Calculated properties

Ba2CuAgCd2S5 [Cm] (+0.75% biaxial strain in the (001) plane) was studied in r2SCAN, where its minimum optical phonon frequency ω_min at the Γ point (imaginary modes negative) equals 44.06 cm^-1. Within MS2, intermetallic NiCuIn [F-43m] is found to have a mean density of states in a window of roughly ±0.2 eV centred on E_F of 0.519 states/eV per atom and a mean Fermi velocity ⟨v_F⟩ of 7.376 10⁵ m/s. Within r2SCAN, MgTiTeO6 [P312] (remark: doubtful) is found to have a directionally averaged hole effective mass (harmonic mean) of 2.511 m_0. Within PBEsol, intermetallic La2Ni3Sn [P-6m2] is found to have a minimum optical phonon frequency ω_min at the Γ point (imaginary modes negative) of 37.40 cm^-1. BeZn3Te4 (beryllium zinc telluride) [P-43m] was studied in r2SCAN, where its a-axis length equals 6.001 Å, its theoretical density equals 5.499 g/cm^3, its average nearest-neighbor distance ⟨d_NN⟩ equals 2.543 Å, its min. Zn–1NN distance equals 2.638 Å and its largest Zn–ligand distance in the first coordination shell equals 2.638 Å. Within PBEsol, intermetallic W2Mo2Ru3Pt [Cmm2] is found to have a mean density of states in a window of roughly ±0.2 eV centred on E_F of 0.925 states/eV per atom, a Hill-averaged shear modulus G_H of 142.3 GPa, an E_Hill of 371.1 GPa, a Poisson's ratio (Hill) of 0.304, an aggregate compressional wave velocity V_P of 5.787 km/s and a transverse elastic wave velocity in the polycrystal of 3.071 km/s. Within WC, intermetallic AgInAu2 [Pmm2] is found to have a mean density of states in a window of roughly ±0.2 eV centred on E_F of 0.344 states/eV per atom and a mean Fermi velocity ⟨v_F⟩ of 9.732 10⁵ m/s. intermetallic TiLi [P4/nmm] was studied in PET-MAD-S 1.6 (machine-learned potential) (remark: doubtful: it relaxed to a cell whose proportions differ from the given one's by over 8%), where its V/N equals 18.6 Å³ per atom. CuGaSiO4 [Imma] was studied in HSE06, where its calculated minimum vertical band gap equals 1.036 eV. Within HSE06+D3, Se2S [C2] (+1% biaxial strain in the (010) plane) is found to have a largest Se–ligand distance in the first coordination shell of 2.352 Å. Within HSE06, intermetallic BaZrAg [P4/nmm] is found to have a bulk modulus K of 23 GPa. Sr2NiAgSi6 (strontium nickel silver silicide) [Amm2] was studied in HSE06, where its ΔH_f equals -0.30 eV per atom. Within HSE06, SiC [P-6m2] (+1% uniaxial strain along [11-20], other dimensions held) is found to have a calculated minimum vertical band gap of 2.750 eV. Experimentally, unstrained SiC (cubic, F-43m) has a smallest direct gap of 6.0 eV (300 K). Within HSE06, K3Ag3P2 (potassium silver phosphide) [R-3m] (keeping the K3Ag3As2 lattice) is found to have a calculated electronic band gap of 1.86 eV. Au6As2O6SeS [R3] was studied in rMS-RPBEl, where its calculated minimum vertical band gap equals 0.965 eV. intermetallic LuY4 [I4/m] (keeping the LaY4 lattice) was studied in PBEsol, where its mean density of states in a window of roughly ±0.2 eV centred on E_F equals 1.584 states/eV per atom, its Drude plasma energy ħω_p averaged over directions equals 3.704 eV, its unscreened plasma energy in the basal plane equals 3.528 eV, its Drude plasma energy ħω_p along the c axis equals 4.032 eV, its direction-averaged ρλ equals 12.04 10⁻¹⁶ Ω m² and its in-plane ρλ product equals 13.21 10⁻¹⁶ Ω m².